Calculated properties

Q: What does DFT-HSE06 give for tetragonal ordered Ca4Ga0.25Al5.75O13 in I-4?
A: The calculated band gap is 5.52 eV.

Task: estimate the DFT-r2SCAN result for tetragonal CuIn2PSe2 in I-4m2.
Answer: magnetic moment 0.00 μB/atom

Task: estimate the DFT-r2SCAN result for neutral V_{Cd} in orthorhombic CsCdAuS2 in Cmme (Cd-rich).
Answer: formation energy 3.06 eV

Task: estimate the DFT-r2SCAN result for orthorhombic Y4NiGa3 in Pmm2.
Answer: shear modulus 33 GPa and Young's modulus 85 GPa

Task: estimate the DFT-r2SCAN result for P_{i} in o-Ni4B3.
Answer: change of the cell's net moment with one P atom added 0.00 μB

Task: estimate the DFT-r2SCAN result for Y2ZrO5 in Pnma.
Answer: static dielectric constant 20.3

Q: What does DFT-r2SCAN give for FeZr7O16 in P1?
A: The density is 5.86 g/cm³, the energy above competing phases is 67 meV/atom and the cohesive energy is 7.13 eV/atom.

Q: What does DFT-r2SCAN give for monoclinic HfSnO4 in P2/c?
A: The hole self-trapping energy is 0.69 eV, the depth of the self-trapped hole's level is 1.91 eV and the depth of the level of a hole self-trapped on O is 1.91 eV.

Task: estimate the PBE0 result for tetragonal Ca2AlO3Cl in P4/nmm.
Answer: magnetic moment 0.00 μB/atom

Q: What does DFT-r2SCAN give for Hf4AlC2N in P63mc?
A: The bulk modulus is 189 GPa.

Task: estimate the DFT-r2SCAN result for the (100) surface of CrB-type nickel monoboride (remark: on (100), next to B and Ni).
Answer: barrier to splitting gaseous N2 in r2SCAN 1.02 eV, barrier to splitting adsorbed N2 in r2SCAN 0.61 eV and energy of N2's fragments side by side in r2SCAN -1.24 eV

Task: estimate the r2SCAN+rVV10 result for orthorhombic MnNiP2 in Pmc21.
Answer: density 6.12 g/cm³, energy above competing phases 47 meV/atom, cohesive energy 4.38 eV/atom and states at Fermi level 0.37 per eV per atom